First-principles data

r2SCAN+rVV10 run on trigonal Nb2WMoSe8 (niobium tungsten molybdenum selenide) (space group #156), Cr_Nb (site 1 of 2), 1 in 8 finished: electronic DOS in a window of about ±0.4 eV centered on the Fermi energy = 0.200 states/eV per atom, spin polarization ratio near the Fermi energy = -34.40 %, maximum atom-resolved spin moment = 2.577 Bohr magnetons
HSE06 run on Ti4Si2CN (space group P-3m1), neutral N-on-C antisite, 32-atom cell finished: electronic DOS in a window of about ±0.4 eV centered on the Fermi energy = 0.318 states/eV per atom
HISS run on Fe2CrCSn (space group P4/mmm), neutral Cr-on-Sn antisite, 30-atom cell finished: electronic DOS in a window of about ±0.4 eV centered on the Fermi energy = 0.268 states/eV per atom, spin polarization ratio near the Fermi energy = -9.01 %, M_tot per cell = 54.38 Bohr magnetons, maximum atom-resolved spin moment = 3.087 Bohr magnetons
HSE12s run on bcc V, Sn_V, 1 in 32 finished: electronic DOS in a window of about ±0.4 eV centered on the Fermi energy = 1.142 states/eV per atom
vdW-DF-cx run on tetragonal Ga-Al-Sn compound Ga5AlSn (space group #123), Pb_Sn, 1 in 4 finished: electronic DOS in a window of about ±0.4 eV centered on the Fermi energy = 0.394 states/eV per atom
HSE06 run on orthorhombic Ca-Y-Au compound Ca2YAu3 (space group #65), neutral V_Ca, 24-atom cell finished: electronic DOS in a window of about ±0.4 eV centered on the Fermi energy = 0.568 states/eV per atom
r2SCAN+rVV10 run on hexagonal TaNbCAs (space group #187), Bi_As (next to 6 Nb), 1 in 8 finished: electronic DOS in a window of about ±0.4 eV centered on the Fermi energy = 0.334 states/eV per atom
LDA run on Heusler Co2MnGa (space group Fm-3m), Ni substituting for Ga, 25% Ni finished: electronic DOS in a window of about ±0.4 eV centered on the Fermi energy = 1.029 states/eV per atom, spin polarization ratio near the Fermi energy = 22.10 %, M_tot per cell = 17.49 Bohr magnetons, maximum atom-resolved spin moment = 2.524 Bohr magnetons
HSE12s run on rhombohedral Ti2Si2MoC5 (space group #160) finished: electronic DOS in a window of about ±0.4 eV centered on the Fermi energy = 0.249 states/eV per atom
r2SCAN run on hexagonal Ta2NbN3 (tantalum niobium nitride) (space group #174), Hf_Ta (3-fold site), 1 in 12 finished: electronic DOS in a window of about ±0.4 eV centered on the Fermi energy = 0.090 states/eV per atom
BEEF-vdW run on orthorhombic W3CoB3 (tungsten cobalt boride) (space group #63) finished: electronic DOS in a window of about ±0.4 eV centered on the Fermi energy = 0.429 states/eV per atom
PBEsol run on cubic Ir-Co-Ga compound IrCo2Ga (space group #216) finished: electronic DOS in a window of about ±0.4 eV centered on the Fermi energy = 1.090 states/eV per atom, spin polarization ratio near the Fermi energy = -64.43 %, maximum atom-resolved spin moment = 1.736 Bohr magnetons
rSCAN run on monoclinic Sc-Pt-Zn compound Sc2Pt4Zn3 (space group #12) finished: electronic DOS in a window of about ±0.4 eV centered on the Fermi energy = 0.317 states/eV per atom
PBEsol run on orthorhombic MoP2 (molybdenum phosphide) (space group #36), In_Mo, 8.33% In finished: electronic DOS in a window of about ±0.4 eV centered on the Fermi energy = 0.250 states/eV per atom
optPBE-vdW run on rhombohedral Sc-Ag-Zn-Al compound Sc4Ag2ZnAl (space group #166), neutral Al_Sc (8-fold site), 32-atom cell finished: electronic DOS in a window of about ±0.4 eV centered on the Fermi energy = 0.914 states/eV per atom
PBEsol run on monoclinic InGa2AlAs4 (indium gallium aluminum arsenide) (space group #12), neutral Cu_i, 32-atom cell finished: electronic DOS in a window of about ±0.4 eV centered on the Fermi energy = 0.343 states/eV per atom